DFT results

According to BEEF-vdW, In5GeS4 in I4/m, No. 87 has a DOS near EF (about ±0.4 eV) of 0.252 states/eV per atom.
At the PET-OMAD-S (machine-learned potential) level, Ta4GaAlC2 in P-6m2, No. 187 shows a minimum optical phonon frequency ω_min at the Γ point (imaginary modes negative) of 60.20 cm^-1.